| Crystal | Case | Method | Remark | Result |
|---|---|---|---|---|
| Zr(NMe2)4 adsorbed on Ru(0001), with a quarter layer of O in hcp hollows (2×2) | molecularly adsorbed at 0.99 per nm² | rev-vdW-DF2 | - | shortest bond from adsorbate Zr to surface Ru 2.84 Å |
| interstitial H near the interface of nitrided SiO2 on 4H-SiC(11-20) | 1.5 Å into the 4H-SiC from interface 2, bonded to 1 N at charge +1, bonded to 2 Si at charge -1 | HSE | one site in one model; this method missed its lab check | isotropic Si-29 hyperfine coupling of the atom with the most spin (charge state 0) -1249.3 MHz |
| clean (110) surface of tungsten | reaction Mo(NtBu)2(NMe2)2 → Mo(NtBu)(NMe2)2* + NtBu* (Mo(NtBu)2(NMe2)2 = bis(tert-butylimido)bis(dimethylamido)molybdenum) at a full inhibitor layer of trimethoxy(propyl)silane (bound by Si(nPr)(OMe)3 → SiC5H13O2* + CH2O* + ½ H2; 2.0 per nm²), slab cell with a surface area of 1.48 nm² | rev-vdW-DF2//r²SCAN+rVV10 | not checked against measurements; from a constrained structure, not a true saddle; its electronic state is in doubt | transition-state energy (relative to the separated reactants) 7.49 eV; activation barrier (from the adsorbed state) 8.25 eV; shift of the transition-state energy by the inhibitor (inhibited less uninhibited surface, each at its best site) 11.94 eV |
| hexamethyldisiloxane adsorbed on hydroxylated α-Al2O3(0001), with 15.3 bridging OH per nm² | molecularly adsorbed at 0.73 per nm² | r²SCAN+rVV10 | not checked against measurements | adsorption energy (negative if bound) -0.77 eV |